* (101) surface of α-cristobalite SiO2 with a single-silanol density of 4.9 nm⁻², C atom (bonded to 3 H and N; one of 6 alike) of intact adsorbed Al(NMe2)3, adsorbed at a surface density of 0.61 × 10¹⁴ per cm²: r2SCAN on r2SCAN+rVV10 geometries (remark: at best metastable, as a reacted form is lower) Bader charge of C (ground state) 0.35 e, Bader charge of C (with the core hole, counting its charge) -0.76 e, adsorbate's gain of Bader electrons with the core hole (which overstates the charge transfer) 0.07, range of the initial-state C 1s shifts over the like atoms (highest less lowest) 0.22 eV
* Ru(0001), with a quarter layer of O in hcp hollows (2×2), C atom (bonded to 2 F and C, and to O of the surface) of intact adsorbed hexafluorobutadiene, coverage 0.99 per nm²: r2SCAN on r2SCAN+rVV10 geometries (remark: at best metastable, as a reacted form is lower; a bond of the surface opens) Bader charge of C (ground state) 1.85 e, Bader charge of C (with the core hole, counting its charge) 0.73 e, adsorbate's gain of Bader electrons with the core hole (which overstates the charge transfer) 1.18
* amorphous HfO2 with 6.7 OH groups/nm², C atom (bonded to 3 H and Al, and to Hf of the surface) of intact adsorbed AlMe3, adsorbed at a surface density of 0.84 × 10¹⁴ per cm²: r2SCAN on r2SCAN+rVV10 geometries (remark: one small patch, and a learned potential made the glass; a bond of the surface opens) Bader charge of C (ground state) -0.73 e, Bader charge of C (with the core hole, counting its charge) -1.37 e, adsorbate's gain of Bader electrons with the core hole (which overstates the charge transfer) 0.14